RbAu(OH)4 (space group C2/m) by r2SCAN+rVV10 → rigidity modulus 12 GPa, E 33 GPa
MgBe4TeSe4 (space group Cc) by r2SCAN+rVV10 → rigidity modulus 39 GPa, E 100 GPa
Rh$_{2}$BiO$_{3}$F$_{3}$ (space group P31m) by r2SCAN+rVV10 → rigidity modulus 34 GPa, E 92 GPa
CuAg$_{2}$SeBr$_{2}$ (space group Imm2) by r2SCAN → rigidity modulus 6 GPa, E 16 GPa
Hg2WMoO8 (space group Pc) by r2SCAN → rigidity modulus 30 GPa, E 71 GPa
Ti$_{2}$SnO$_{6}$ (titanium tin oxide) (space group P$\bar{3}$1m) by r2SCAN → rigidity modulus 119 GPa, E 303 GPa
titanium nitride (TiN) by LDA → rigidity modulus 214 GPa, E 525 GPa; vs experimental value: shear modulus 173 GPa (Brillouin scattering), Young's modulus 450 GPa (298 K)
Sb$_{4}$Te$_{2}$Se (space group R$\bar{3}$m) by r2SCAN+rVV10 → rigidity modulus 21 GPa, E 51 GPa